* amorphous SiO2 (4.1 OH/nm²), etch step (*O)SiF3 + HF(g) → *OH + SiF4(g) (HF breaking the last Si-O back bond, with a neighbouring group of the surface as the proton's relay; once the site has reacted with 1 HF), one Si at the site coordinated before the step to F at 1.56, 1.57 and 1.57 Å and O at 1.59 Å, 1.45 nm² simulation cell: r²SCAN+rVV10 (remark: one patch of a glass that a learned potential made; one site of one small amorphous model; the surface is metastable, as it has a lower form) length of the new O-H bond in the product (shorter of two) 0.96 Å, length of the new O-H bond in the product (longer of two) 0.96 Å
* OH-terminated amorphous Al2O3 (7.2 OH nm⁻²), reaction BuNH2 → C4H10N* + H* (by N-H scission; BuNH2 = butylamine), cell footprint 1.11 nm², gas pressure set to 10 Pa: transition-state theory on ωB97M-V//r²SCAN+rVV10 (remark: r2SCAN+rVV10 missed its lab check on sticking probabilities; one patch of a glass that a learned potential made; the product can fall back, so it assumes a further step that takes 1 s; the slab has a lower form; with estimated vibrations) log10 of net reaction events per site per second at 150 °C, disregarding competing reactions -14.6, log10 of net reaction events per site per second at 250 °C, disregarding competing reactions -11.9, log10 of net reaction events per site per second at 350 °C, disregarding competing reactions -11.0, log10 of net reaction events per site per second at 450 °C, disregarding competing reactions -11.5
* gas-phase dissociation Rh(EtCp)(CO)2⁻ → Rh(CO)2⁻ + EtCp: ωB97M-V//ωB97X-D3(BJ) (remark: not checked against measurements) 0 K dissociation energy 2.34 eV
* p(2×1)-O/Mo(110) (0.5 ML, threefold hollow), surface Mo atom (bonded to O and 10 Mo, and to C of the adsorbate; 1.1 Å below the adsorbate-free surface's top heavy atom) beside intact adsorbed HfCp2Me2, coverage 0.89 × 10¹⁴ cm⁻²: r²SCAN on r²SCAN+rVV10 geometries (remark: at best metastable, as a reacted form is lower) ground-state Bader charge of Mo 0.53 e, final-state partial charge on Mo from Bader analysis, including the charge of the core hole 0.07 e
* free-standing h-BN monolayer with one B vacancy and one Li adatom, at 6% biaxial tensile strain: rev-vdW-DF2 on r²SCAN+rVV10 geometries (remark: the same calculation in r2SCAN+rVV10 missed its lab check) −ΔE_ads at the most stable site, relative to the free atom 5.13 eV, transition-state energy for penetration relative to the free atom -4.51 eV, ΔE at the most stable site, relative to an adatom on the defect-free sheet -4.93 eV, energy at the top of the pass-through path measured from the adatom state on the pristine monolayer -4.32 eV
* [Zn(SO3)(H2O)5](aq), octahedral, singlet, ligand bound by 1 O; ligand, in any protonation state: sulfite: B3LYP-D4/C-PCM with no outer waters largest harmonic wavenumber 3827 cm-1
* 4H-SiC, N interstitial (N_i), 4H polytype, charge 0, spin 1/2, about Cs symmetry, nucleus: C with 4 Si at 1.85 to 1.90 Å, 2.78 Å from the atom with the most spin, mean of 4 alike: DD-PBE0 on HSE06 geometries A_iso(¹³C) 16.5 MHz, axial component b of the carbon-13 hyperfine tensor (A∥ = a + 2b) 2.74 MHz, integrated spin magnetization in the atom's Voronoi volume 0.025 electrons
* a-InGaZnO (In:Ga:Zn = 1:3:6), O atom (neighbours Zn at 1.91 Å (which has 3 O), Zn at 1.96 Å (5 O), In at 2.08 Å (4 O); 2.77 Å from the defect) at an O vacancy (charge 0; the missing O was bonded to 1 In, 1 Ga and 2 Zn; nearest metals Ga at 1.7 Å, Zn at 1.7 Å, Zn at 1.9 Å, In at 2.8 Å and Ga at 3.5 Å): HSE06 ΔSCF on r²SCAN geometries (remark: not checked against measurements; a learned potential made the glass) ΔE_B(O 1s) with respect to the pristine-film O average -0.76 eV
* ordered Hf0.5Zr0.5O2 [Cmmm], N on the O site (NO), site 4g, first coordination shell of 1 Hf and 2 Zr, d_avg = 2.10 Å: DD-RSH-CAM (remark: an unsure finite-size correction; this method missed its lab check) ε(0/+5) − E_v 2.37 eV, E_c − ε(0/+5) 4.08 eV
* third transition state in the aqueous oxidation of the Si-Si bond of Si(OH)3-SiH3 (a cluster model of silicon) by H2O2, 2 further explicit waters, etchant at 1 mol/L, multistep oxidation; at this point: Si-O forms, Si-Si breaks, O-O breaks and H transfer: B3LYP-D4/C-PCM length of the Si–Si bond to the leaving group 2.462 angstrom, absolute value of the imaginary frequency 442 cm-1
* BeO [P63mc], IDB*-type inversion domain boundary on the (10-10) plane, in-plane biaxial strain of +2% (positive = tensile), periodic array with 30 Å spacing: DFT-r2SCAN (remark: not checked against measurements) computed bandgap of the fault-free crystal 8.126 eV
* a-InGaZnO4 (cooling rate 3 K/ps), Ga atom (neighbours O at 1.87, 1.88, 1.89, 1.96 and 1.98 Å; nearest metal Zn at 2.82 Å; 4.97 Å from the defect) at an O vacancy (charge +1; the missing O was bonded to 2 Ga and 2 Zn; nearest metals Ga at 1.8 Å, Zn at 2.0 Å, Zn at 2.3 Å, Ga at 2.4 Å and Ga at 3.6 Å): HSE06 on r²SCAN geometries (remark: not checked against measurements; a learned potential made the glass; this method's Ga and In couplings were 30 to 70% too small in two measured radicals; the isotropic part lacks core polarization; this form is never the stable one in HSE06) A_iso(⁶⁹Ga) 58.8 MHz, ⁶⁹Ga principal HFCC (smallest in magnitude) 55.0 MHz, principal ⁶⁹Ga hyperfine coupling constant of intermediate magnitude 55.5 MHz, largest-magnitude principal component of the gallium-69 hyperfine interaction 65.8 MHz
* reaction RhO(MeCp)* → RhO* + (MeCp)* on Rh(211): harmonic transition-state theory on r²SCAN+rVV10//rev-vdW-DF2 (remark: the same calculation in rev-vdW-DF2 missed its lab check on barriers; the slab's lower magnetic state isn't used) log₁₀ of the forward rate constant k_f (s⁻¹) at 200 °C 4.6, log₁₀ of the forward rate constant k_f (s⁻¹) at 300 °C 6.0, log₁₀ of the forward rate constant k_f (s⁻¹) at 400 °C 6.9, log10 of the reverse reaction rate per site in s⁻¹ at unit coverages and 300 °C 1.9
* clean TiN(100), ordered monolayer of the phosphonic acid C10H6F17O3P (R-PO(OH)2 → RPO3H* + ½ H2, R = 1H,1H,2H,2H-perfluorodecyl), molecules packed at 3.74 per nm², 2 to a cell: rev-vdW-DF2 (remark: this kind of calculation missed its lab check) monolayer thickness (top atom of the uncoated surface to top atom of the molecules, excluding H) 16.4 angstrom
* Mn at the (11-22)[1-100] symmetric tilt grain boundary in hcp Ru, replacing Ru, 1.06 solute atoms per nm²: DFT (LDA) moment on the Mn solute atom 2.03 μB
* NbRh [Pmma], relaxed using the r2SCAN functional, b the shortest axis and a the longest: DFT-PBEsol G/A (ballistic) across (001) 0.912 ×10¹⁵ S/m², G/A (ballistic) across (100) 0.719 ×10¹⁵ S/m², G/A (ballistic) across (010) 0.985 ×10¹⁵ S/m², G/A (ballistic) across (110) 0.991 ×10¹⁵ S/m², G/A (ballistic) across (101) 0.905 ×10¹⁵ S/m², G/A (ballistic) across (011) 1.05 ×10¹⁵ S/m²
* Os [P63/mmc], unsupported (11-20) film with a thickness of 0.41 nm, made, 3 ML, T = 300 K, I ∥ [0001]: PBEsol on rescaled r²SCAN geometries (remark: not checked against measurements; functionals differ widely on its moments) ballistic-limit G/W (chemical potential shift Δμ = -0.2 eV) 6.94 G₀/nm, ballistic-limit G/W (chemical potential shift Δμ = -0.1 eV) 7.16 G₀/nm, ballistic-limit G/W (chemical potential shift Δμ = +0.1 eV) 8.08 G₀/nm, ballistic-limit G/W (chemical potential shift Δμ = +0.2 eV) 8.29 G₀/nm
* an O vacancy near the interface of SiO2 on 4H-SiC(11-20), 3.0 Å into the amorphous SiO2 from interface 2, at a site bonded to 2 Si: HISS (remark: one site in one model; one charge is only metastable; the same calculation in HSE06 missed its lab check) +1/0 trap level above the valence band edge of 4H-SiC -0.21 eV
* V_O defect in amorphous Ga-Zn oxide, Ga/Zn = 1/1: HISS (remark: a learned potential made the glass; not checked against measurements; in r2SCAN it would probably ionise first at most sites; a larger cell would probably lower r2SCAN's barrier at some sites) site-to-site standard deviation of the minimum single-hop vacancy migration barrier, q = 0 0.63 eV
* NH2/NH-terminated amorphous Si3N4 (4.3 NH2/nm², 4.3 NH/nm²), (cyclopentadienyl)tris(dimethylamido)zirconium adsorbed, in-plane cell area 1.16 nm²: HSE06-D3(BJ)//r²SCAN+rVV10 (remark: not checked against measurements; one patch of a glass that a learned potential made; the slab has a lower form) molecular adsorption energy (negative if bound) -1.22 eV
* bond cleavage in Mo(NH2)F5* yielding Mo(NH)F5* and H* on the Mo/N-terminated (001) facet of β-phase Mo2N: RPBE//rev-vdW-DF2 (remark: this method puts whole depositions too far uphill) ΔE_r (each adsorbed species calculated separately) 0.05 eV
* Si, B–Zn defect pair (BSi–ZnSi), charge 0, spin 1/2, about Cs symmetry, nucleus: Zn with 3 Si at 2.34 to 2.42 Å, part of the defect, 2.42 Å from the atom with the most spin: PBEsol on HSE06 geometries (remark: the ground state is unsure; probably depends on the cell's size; the isotropic part lacks core polarization) ⁶⁷Zn Fermi contact parameter a -5.48 MHz, ⁶⁷Zn anisotropic hyperfine constant b (A∥ = a + 2b) 6.54 MHz
* stack of monoclinic HfO2(010) between TiN(001) electrodes with 7.5 more O per nm², int. 2: DFT-r2SCAN (remark: one small model of the interface; the same calculation in HSE06 failed its lab check) oxide conduction band minimum relative to the Fermi level 1.93 eV
* HfCp(NMe2)3 adsorbed on hydroxylated monoclinic HfO2(-111), with 2.3 terminal OH and 2.3 bridging OH per nm², coverage 0.76 per nm², intact: r²SCAN+rVV10 adsorption-induced deformation energy of the surface 0.46 eV, adsorbate strain energy (distortion/interaction analysis) 0.99 eV, interaction energy of the deformed adsorbate and surface -2.86 eV, non-local dispersion part of the adsorption energy -0.90 eV
* ZnSe, P on the Zn site (PZn), atoms exchanged with reservoirs of the pure elements: r²SCAN with HSE06 band edges (remark: not checked against measurements) defect formation energy at mid-gap 3.64 eV, stable charge state q at midgap E_F 1 e
* parallel bilayer of ZrS2 on H-MoTe2 midway between AbA BcA and AbA CaB stacking, anion positions in capital letters, lowest plane first, strained to remove the lattice mismatch: optB86b-vdW (remark: not checked against measurements; rough, as the gap is nearly or fully closed; sensitive to the choice of valence shells) energy with respect to AbA BcA stacking 31.47 meV per unit cell, interlayer spacing d (between the facing atomic planes) 3.281 angstrom
* wurtzite AlN:Hf with 6.25% cation-site substitution and 2.08% of cation sites vacant for charge compensation, film orientation (0001), +3% biaxial strain, Al44Hf3N48 simulation cell, one quasi-random structure: DFT-r2SCAN (remark: the same calculation in r2SCAN+rVV10 missed its lab check) kt2 (electromechanical coupling) 20.7 %
* gas-phase dissociation GeH2(PMe3)⁺ → GeH(PMe3)⁺ + H: ωB97M-V//ωB97X-D3(BJ) (remark: not checked against measurements) 0 K dissociation energy 2.18 eV
* pristine RuAl(110), surface Ru atom (bonded to 6 Al and 4 Ru, and to N of the adsorbate; 0.3 Å above the adsorbate-free surface's top heavy atom) beside intact adsorbed NO, coverage 1.00 × 10¹⁴ cm⁻²: r²SCAN+rVV10 (remark: at best metastable, as a reacted form is lower) shortest Ru-Al bond distance 2.61 angstrom, maximum Ru–Al bond length 2.81 angstrom, lower end of the Ru–Ru bond-length range 3.01 angstrom, length of the longest ruthenium–ruthenium bond 3.17 angstrom, Ru(surface)-N(adsorbate) bond distance 1.76 angstrom
* (0001) facet of Ti5Si3, Si/Ti-terminated, with adsorbed NH, slab cell with a surface area of 1.44 nm²: r²SCAN+rVV10//rev-vdW-DF2 (remark: not checked against measurements; run without spin, with rev-vdW-DF2's change with spin added) average formation energy per adsorbate with respect to NH3 and H2 gases, 2.1 adsorbates/nm² -1.97 eV, average formation energy per adsorbate with respect to NH3 and H2 gases, 4.2 adsorbates/nm² -1.35 eV, average formation energy per adsorbate with respect to NH3 and H2 gases, 6.3 adsorbates/nm² -1.08 eV, average formation energy per adsorbate with respect to NH3 and H2 gases, 8.3 adsorbates/nm² -0.96 eV, average formation energy per adsorbate with respect to NH3 and H2 gases, 10.4 adsorbates/nm² -0.80 eV
* the gas-phase reaction GaMe2(OSiH3) → GaMe(OSiH3) + Me: PBE0-D3(BJ) (remark: not checked against measurements) bond dissociation enthalpy (BDE) at 298 K 304.4 kJ mol⁻¹, reaction entropy at 298 K and 1 bar 149 J/(mol K)
* amorphous In-Ga-Zn oxide (In:Ga:Zn = 1:1:2), Zn atom (bonded to 4 O at 1.87 to 2.09 Å), defect-free, quenched sample 4: LAK on r²SCAN geometries (remark: such values missed their lab check; a learned potential made the glass) ⁶⁷Zn quadrupole coupling constant (C_Q) -33.0 MHz